At the PET-MAD-S 1.6 (machine-learned potential) level, ordered Si0.5Ge0.3Sn0.2 in Imm2 shows a formation energy of 0.09 eV per atom.
According to DFT-PBE, WMoO6 in P4mm (remark: doubtful: it includes the strain energy of another functional's geometry) has a formation energy of -2.03 eV per atom.
At the DFT-PBEsol level, Al3CuLa in I4mm (remark: doubtful: it includes the strain energy of another functional's geometry) shows a formation energy of -0.47 eV per atom.
At the DFT-r2SCAN level, Al2N4ScY in I-4m2 (remark: doubtful: it includes the strain energy of another functional's geometry) shows a formation energy of -1.54 eV per atom.
At the LAK level, ordered Sn0.25Ge0.5Si0.25O2 in C2 (remark: doubtful: it includes the strain energy of another functional's geometry) shows a formation energy of -2.07 eV per atom.
At the PET-OMat-S (machine-learned potential) level, Ta2Mo8Ge3Si3 in C2 shows a formation energy of -0.26 eV per atom.
According to DFT-PBEsol, CGe3Si12 in I-4m2 has a formation energy of 0.13 eV per atom.
According to MACE-MPA-0 (machine-learned potential), GaLi2Rh in F-43m has a formation energy of -0.49 eV per atom.